{"formula": "O6ReW", "sg": "P4/mmm", "case": "at p = 3 GPa", "xc": "DFT-PBE", "volumetric strain [%]": -1.231}
{"formula": "CaClMgN", "sg": "I-4m2", "xc": "PET-MAD-S 1.6 (machine-learned potential)", "formation energy per atom [eV per atom]": -1.4}
{"formula": "half-Heusler MnPdSb", "sg": "F-43m", "case": "spin-unpolarized", "xc": "DFT-PBE", "remark": "doubtful", "electronic density of states near the Fermi level (within about 0.4 eV) [states/eV per atom]": 2.481}
{"formula": "Ge7Sn", "sg": "P3m1", "case": "under biaxial strain of +3% in the (0001) plane", "xc": "GFN1-xTB (tight binding)", "strain energy [meV atom⁻¹]": 14.52, "average in-plane stress (σxx + σyy)/2 (tensile > 0) [GPa]": 3.178}
{"formula": "Al5As2P3", "sg": "R3m", "xc": "DFT-PBE", "remark": "without LO-TO splitting", "maximum zone-center phonon frequency (no LO-TO splitting) [1/cm]": 446}
{"formula": "SrBaRhO4", "sg": "I4mm", "case": "+2.4% biaxial strain in the (001) plane, other dimensions held", "xc": "DFT-PBEsol", "strain energy [meV atom⁻¹]": 15.20, "average in-plane stress (σxx + σyy)/2 (tensile > 0) [GPa]": 6.747}
{"formula": "Nb2S5Se5W3", "sg": "Cm", "xc": "PBE+D3(BJ)", "electronic density of states near the Fermi level (within about 0.4 eV) [states/eV per atom]": 0.330}
{"formula": "AgS3Ta", "sg": "R3c", "xc": "PBE0@PBE", "computed lowest direct band-gap energy E_dir [eV]": 2.599}
{"formula": "2H-CuGaO2", "sg": "P63/mmc", "expt.": "CuGaO2 (delafossite): optical gap 3.6 eV (direct absorption edge)", "xc": "GW (G0W0@PBE)", "computed energy gap [eV]": 1.9}
{"formula": "CSi3Sn4", "sg": "Pm", "xc": "GFN1-xTB (tight binding)", "K0 [GPa]": 113}
{"formula": "BiO6Pb2Ta", "sg": "Pmm2", "xc": "HSE06@PBE", "computed energy gap [eV]": 2.3}
{"formula": "Pb2LaVO6", "sg": "Pmm2", "xc": "DFT-PBEsol", "remark": "doubtful", "electron band mass [m₀]": 1.58}
{"formula": "SrTi2SnO6", "sg": "P4/mmm", "xc": "DFT-PBEsol", "formation energy per atom [eV per atom]": -2.8}
{"formula": "WMoSe2Te2", "sg": "P3m1", "case": "-1.6% uniaxial strain along [1-100]", "xc": "MACE-MPA-0+D3(BJ) (machine-learned potential)", "V/N [Å³/atom]": 22}
{"formula": "In3O6Sc", "sg": "R3", "xc": "MACE-MPA-0+D3(BJ) (machine-learned potential)", "GH [GPa]": 66.20, "isotropic Young's modulus in the Voigt–Reuss–Hill (VRH) scheme [GPa]": 174.9, "stiffness matrix element C11 [GPa]": 274.3, "stiffness matrix element C12 [GPa]": 141.7, "stiffness matrix element C13 [GPa]": 110.0, "stiffness matrix element C33 [GPa]": 214.8}
{"formula": "Cu2CdSnO4", "sg": "C2/m", "case": "+1.5% biaxial strain in the (001) plane", "xc": "DFT-r2SCAN", "V/N [Å³/atom]": 14}